Simulation summary

[PBEsol on HSE06 geometries] o-HfO2 in Pca21, No. 29, Mg_{Hf}–Ti_{Hf}, charge -1, spin 1/2, about C1 symmetry, nucleus: O with 3 Hf at 2.03 to 2.22 Å, 2.58 Å from the atom with the most spin (remark: this charge is never the stable one; the electron may be partly the host's own): ¹⁷O A_iso = -9.53 MHz, anisotropic part b of the ¹⁷O hyperfine interaction (A∥ = a_iso + 2b) = -17.6 MHz, ¹⁷O quadrupole coupling constant = 1.90 MHz, Voronoi spin population of the atom = 0.112 electrons
[HSE06] 4H-SiC in P63mc, Cl on C's site next to Sc on Si's site, 4H polytype, charge +1, spin 1/2, on the quasi-cubic site of C and the quasi-cubic site of Si, about Cs symmetry, nucleus: Sc with 4 C at 2.06 to 2.36 Å and 1 Cl at 2.49 Å, part of the defect, 4.11 Å from the atom with the most spin (remark: not checked against measurements): ⁴⁵Sc quadrupolar coupling constant C_Q = -44.1 MHz, electric field gradient asymmetry parameter = 0.00
[HSE06+rVV10 on r2SCAN+rVV10 geometries] one Nb atom on a free-standing 1H-WSe2 sheet with an O impurity on one Se site of the upper surface (remark: the same calculation in r2SCAN+rVV10 missed its lab check; the highest hop lies on one face, not in the crossing): E_TS (through-sheet penetration, free atom = 0) = -1.10 eV, transition-state energy for passing through the sheet, relative to an adatom on the pristine sheet = 0.66 eV
[CCSD(T)//ωB97X-D3(BJ)] gas-phase ion-pair formation e⁻ + Nb(NtBu)Cl → NbCl⁻ + NtBu⁺ (rearranged) + e⁻ (remark: not checked against measurements; some of this molecule's thresholds have a large triples correction; a ground state's spin is unsure): thermodynamic threshold (T = 0 K) = 10.84 eV
[ωB97M-V/SMD//B3LYP-D4] third transition state in the aqueous cleavage of the Si-O bond of Si(CH3)F2-OSiH3 (a cluster model of a low-k organosilicate) by acid hydrolysis with H3O⁺, 3 further explicit waters, etchant at 1 mol/L, associative path; at this point: Si-O breaks and H transfer: Si-O Wiberg bond order (bond to the leaving group) = 0.30, IAO charge on the central Si atom = 1.91 e, charge of the departing O atom in the intrinsic atomic orbital basis = -0.84 e
[ωB97X-D3(BJ)] gas-phase transition state leading from PtCl2(CO)2 and Cl2 to the oxidative-addition product PtCl4(CO)2, along the singlet reaction coordinate (remark: spin-contaminated): magnitude of the imaginary vibrational frequency = 664 cm-1, sum of Hirshfeld charges on the atoms of the first reactant = 0.08 e, unsigned net spin population on reactant 1's atoms = 0.35
[r2SCAN on HSE06 geometries] HfSiO4 in I41/amd, Ti on Hf's site next to a vacancy of O, charge -1, spin 1/2, about Cs symmetry, nucleus: O with 1 Si at 1.61 Å, 1 Ti at 2.13 Å and 1 Hf at 2.20 Å, 2.13 Å from the atom with the most spin, mean of 2 alike: Voronoi spin population of the atom = 0.021 electrons
[r2SCAN with semicore states] amorphous In-Ga-Zn-O (In:Ga:Zn = 1:4:1), O atom (bonded to 2 Ga at 1.82 to 1.85 Å), defect-free, melt-quenched sample 6 (remark: such values missed their lab check; a learned potential made the glass; the sign means little, as η is near 1): ¹⁷O quadrupolar coupling constant C_Q = -4.83 MHz
[optB88-vdW//rev-vdW-DF2] AlCpCl adsorbed on Al-terminated Ni2Al3(10-11) (remark: the same calculation in rev-vdW-DF2 missed its lab check): formation energy ΔE_f with respect to solid aluminum and gaseous CH4, HCl and H2 = 2.89 eV
[G0W0@ωB97X-D3(BJ)//ωB97X-D3(BJ)] gaseous ZnEt(vinyl), name: ethyl(vinyl)zinc (remark: not checked against measurements): binding energy of occupied level 8, counted from the highest, with levels of like energy grouped = 14.8 eV, binding energy of occupied level 9, counted from the highest, with levels of like energy grouped = 15.1 eV, binding energy of occupied level 10, counted from the highest, with levels of like energy grouped = 16.6 eV, binding energy of occupied level 11, counted from the highest, with levels of like energy grouped = 16.7 eV, binding energy of occupied level 12, counted from the highest, with levels of like energy grouped = 18.6 eV, binding energy of occupied level 13, counted from the highest, with levels of like energy grouped = 19.9 eV
[harmonic transition-state theory on optB88-vdW//rev-vdW-DF2] elementary step cyclo[C(CH2CH3)CH2CH2CH2CH]* → cyclo[C(CH2CH3)CH2CH2CHCH]* + H* on the Al/Ru-terminated RuAl(110) surface (remark: the same calculation in rev-vdW-DF2 missed its lab check on barriers): log10 of the forward rate constant in s⁻¹ at 200 °C = 9.7, log10 of the forward rate constant in s⁻¹ at 300 °C = 10.3, log10 of the forward rate constant in s⁻¹ at 400 °C = 10.8, log10 of the reverse rate constant in s⁻¹ at 300 °C, per site at unit coverages = 6.7, log₁₀ of the surface reaction probability per collision from the gas phase at 300 °C = 0.0
[LAK on r2SCAN geometries] gallium zinc oxide (amorphous, 5 Ga per 1 Zn), O atom (of a hydroxyl; neighbours Ga at 1.89 Å (which has 4 O), Ga at 1.89 Å (4 O); H at 0.973 Å; 0.97 Å from the defect) at interstitial H (charge +1; as a hydroxyl; nearest metals Ga at 2.4 Å, Ga at 2.4 Å, Ga at 2.8 Å, Ga at 3.0 Å and Ga at 3.1 Å) (remark: such values missed their lab check; a learned potential made the glass): ¹⁷O quadrupolar coupling constant C_Q = 7.72 MHz, quadrupolar asymmetry parameter η_Q = 0.69
[r2SCAN+rVV10] unsupported (011) nanosheet comprising 8 cationic layers of orthorhombic Pca21-Hf0.5Zr0.5O2, clean slab, biaxial strain of +1.5%, polar axis along c, alternating Hf/Zr layers (remark: not checked against measurements): in-plane stress along the 5.33 Å cell edge in the bulk crystal at the same strain (tensile positive) = 5.83 GPa, normal stress in the film plane at 90° to the 5.33 Å cell edge for bulk material under identical strain (compression negative) = 4.96 GPa, bulk shear stress magnitude τ at the same strain (in-plane, along the 5.33 Å cell edge) = 0.04 GPa
[RPBE//rev-vdW-DF2] the reaction Ni(Me-amd)* → Ni* + Me-amd* on Al-terminated NiAl(100), Me-amd: N,N'-dimethylacetamidinate (remark: this method puts whole depositions too far uphill): reaction energy with each species adsorbed separately = -0.36 eV
[HSE06] wurtzite GaN, Hg_{Ga} center, charge +1, spin 1, about Cs symmetry, nucleus: Ga with 4 N at 1.93 to 1.96 Å, 3.92 Å from the atom with the most spin, mean of 2 alike (remark: the isotropic part lacks core polarization): principal value of A(⁶⁹Ga) closest to zero = -15.8 MHz, ⁶⁹Ga A-tensor eigenvalue of intermediate magnitude = -18.9 MHz, largest-magnitude principal value of the ⁶⁹Ga hyperfine tensor = -19.4 MHz
[rev-vdW-DF2] bare anatase TiO2(101), ordered monolayer of the alcohol C10H5F17O (R-OH → RO* + H*, R = 1H,1H,2H,2H-perfluorodecyl, H* on a surface anion), 2.07 molecules per nm², 2 per cell (remark: not checked against measurements): reaction energy per molecule relative to the uncoated surface and gas-phase molecules (negative = favorable) = -1.54 eV, grafting energy per unit area from the vapour onto the ungrafted surface (negative = favourable) = -3.2 eV/nm²
[RPBE at r2SCAN's lattice] CuAu-type InGaAs2, Be_{Ga}–v_{As}, alternating In and Ga (001) layers (actual alloy largely disordered), q = 0, point group Cs: mean Be–As distance over 3 neighbors of the defect Be atom in a 64-site cell with one k-point = 2.217 Å
[PBEsol ΔSCF on r2SCAN+rVV10 geometries] adsorbate-free Cu(111), C atom (in C8H13Pt; bonded to 3 H and C) of the adsorbed product of the step Pt(MeCp)Me3 → Pt(MeCp)Me2* + Me*, adsorbed at a surface density of 1.14 × 10¹⁴ per cm² (remark: its lab check passed, but had no case like this; the product may have lower forms; the hole is probably overscreened in this small cell; a charge-transfer final state, so the main line may lie higher): C 1s binding energy (referenced to the Fermi level, calibrated to one measured line) = 285.50 eV
[B3LYP-D4/C-PCM with 12 explicit outer waters] [Co(C2H4NO2)(OH)(H2O)3]⁺ in aqueous solution, octahedral, singlet, ligand bound by 1 amine N and 1 carboxyl O; ligand, in any protonation state: glycinate: average Co–O(carboxyl) bond length = 1.885 Å, mean coordination bond length ⟨Co–N(amine)⟩ = 1.923 Å, mean Co–O(hydroxido) bond length = 1.883 Å, average Co–OH₂ bond length = 1.967 Å, count of donated hydrogen bonds to outer-sphere water = 8, number of H-bonds accepted by the solute from the outer waters = 4
[HSE06 ΔSCF] pseudomorphic Al0.25Ga0.75N/GaN(0001), Ga atom (bonded to 3 N at 1.86 to 1.87 Å; 2.4 Å from the defect's centre; 4.3 Å into the GaN from the interface at the N face (000-1) of GaN) at an N vacancy (charge +3; 3.6 Å into the GaN from the interface at the N face (000-1) of GaN) in a stack (remark: atoms' shifts narrowly missed their lab check; one small model of the interface; the alloy is an ordered stand-in): Ga 2p CLS vs. the mean BE in the defect-free GaN interior = 1.94 eV
[HSE06 on r2SCAN geometries] amorphous In-Ga-Zn-O (In:Ga:Zn = 1:3:6), O atom (bonded to 4 Zn; 3.85 Å from the defect) at interstitial H (charge +1; as a hydroxyl; nearest metals Zn at 2.3 Å, Ga at 2.5 Å, Ga at 2.6 Å, Zn at 2.7 Å and Ga at 3.1 Å) (remark: such values missed their lab check; a learned potential made the glass): ¹⁷O quadrupolar coupling constant C_Q = -1.06 MHz
[B3LYP-D4/C-PCM with no outer waters] [Hg(C3H4N2)2(H2O)2]²⁺ dissolved in water, distorted seesaw, singlet, ligand bound by 2 ring N, protonated at ring N ×2; ligand, in any protonation state: pyrazole: Hg–N(ring) bond length = 2.058 Å, d_min(Hg–OH2) = 2.716 Å, length of the longest mercury–water bond = 2.721 Å
[PBEsol on rescaled r2SCAN geometries] TaN in P-6m2, No. 187, free-standing (0001) nanofilm (thickness 1.3 nm), conduction along [1-100] at 300 K, ordered array of 6.7 nitrogen adatoms per nm² on the upper face of 9 atomic layers ending in tantalum on both sides (remark: not checked against measurements; a slightly lower magnetic state may exist): G_ball/W = 7.32 G₀/nm, Sharvin conductance per unit cross section G_Sh/A = 0.439 ×10¹⁵ S/m², area-normalized ballistic conductance relative to bulk = 9.46, conductivity normalised by its bulk value at the same constant τ = 8.27
[ωB97M-V//r2SCAN+rVV10] SiH3(NMe2) adsorbed on bare diamond(100), with symmetric dimers (2×1), adsorbed without dissociation, 0.99/nm² (remark: the same calculation in r2SCAN+rVV10 missed its lab check; at best metastable, as a reacted form is lower in r2SCAN+rVV10): energy of adsorption, negative when adsorption is favorable = -0.57 eV